Simulation summary

[DFT-r2SCAN] amorphous InGaZnO4 with a low mass density of 4.75 g cm⁻³, Zn atom (bonded to 4 O at 1.90 to 1.99 Å), undefected host, quenched structure no. 5 (remark: such values missed their lab check; a learned potential made the glass; the sign means little, as η is near 1): quadrupole coupling C_Q of ⁶⁷Zn = 18.2 MHz, field-gradient asymmetry η = 0.92